Calculated properties

| compound | space group | case | functional | result |
|---|---|---|---|---|
| LaRu2SiAs | I4mm, No. 107 | 99Ru Mössbauer spectrum | r²SCAN | isomer shift against Ru metal (Ru) -0.44 mm/s; quadrupole coupling (Ru) -0.20 mm/s; field gradient Vzz (Ru) -2.57 ×10²¹ V/m²; field gradient's asymmetry (Ru) 0.44 |
| TiPH | P-6m2 | - | r²SCAN | states at the Fermi level 0.042 per eV per atom |
| CsLi2CeCl6 | R-3, No. 148 | - | HSE06 | calculated least direct gap 4.85 eV |
| SrCuPuSe3 | Cmcm, No. 63 | - | HSE06 | calculated least direct gap 1.39 eV |